Q: What does LAK give for FeSi-type PdGa (at the r2SCAN equilibrium geometry)?
A: The ballistic conductance per unit area across the (001) plane is 0.483 ×10¹⁵ S/m², the ballistic conductance per unit area across the (110) plane is 0.459 ×10¹⁵ S/m² and the ballistic conductance per unit area across the (111) plane is 0.480 ×10¹⁵ S/m².

Task: estimate the RPBE result for MeNH2 adsorbed on Ir(111), with a quarter layer of O in fcc hollows (2×2) (coverage 0.98 per nm², intact).
Answer: shortest adsorbate–surface N–Ir distance 2.21 Å

Task: estimate the CCSD(T)//PBE0-D3(BJ) result for the gas-phase reaction GaBr3(NH3) → GaBr3 + NH3.
Answer: bond dissociation enthalpy at 298 K 120.8 kJ/mol

Q: What does RPBE//r²SCAN+rVV10 give for the etch step *Ga + *OH + HCl(g) → *Ga-Cl + H2O(g) (HCl turning OH into H2O) on GaN(0001) surface with 3/4 ML OH and 1/4 ML H2O atop the surface Ga atoms (1.05 nm² slab cell) (remark: not checked against measurements; a better way to the gas may need less; a higher saddle may lie on the way; other bonds change too; the polar slab has an unscreened field; the saddle covers only a later part of the step; the saddle may be that of another motion; the surface is metastable, as it has a lower form)?
A: The largest cumulative energy rise from any state to a later one on the reaction and desorption pathway is 0.40 eV.

Q: What does GGA-PBEsol give for the step (edge ∥ [011]) on the (100) surface (Al termination) of RuAl in #221 (unreconstructed, one layer high, from the vicinal (5 -1 1) surface with terraces 10.5 Å wide, second lowest-energy edge termination in PBEsol at midway chemical potentials, whose least coordinated atom is Al with 4 neighbours, with 1 more Al atom per period than the crystal and its terraces would have, for the Al atom with 11 neighbours within 3.09 Å)?
A: The z − z_bulk (z along the outward normal of the vicinal surface) is -0.11 Å and the average bond length change relative to bulk is -2.0 %.

Task: estimate the LDA result for t-ZrO2:Al (P42/nmc) with 6.25% Al on the cation sublattice and 1.56% charge-compensating V_O on the O sublattice (film constrained in plane to the (001) net of the polar phase, biaxially strained by -2%, own lowest-energy orientation, alloy modeled by one Zr30Al2O63 SQS) (remark: not checked against measurements).
Answer: shortest lattice parameter of the pseudocubic cell 4.900 Å, middle pseudocubic lattice parameter 5.056 Å and longest pseudocubic lattice parameter 5.086 Å

Task: estimate the ωB97M-V//ωB97X-D3(BJ) result for the dissociation of an isolated LaCl3(C2H4) molecule into LaCl2(C2H4) and Cl⁻ upon capture of a free electron (remark: not checked against measurements).
Answer: thermochemical threshold Eth(0 K) 1.24 eV

Q: What does CCSD(T)//ωB97X-D3(BJ) give for the gas-phase dissociation tBuCl → CH3CClCH3 + CH3 (parent molecule: tert-butyl chloride) (remark: not checked against measurements)?
A: The BDE at 0 K is 3.72 eV.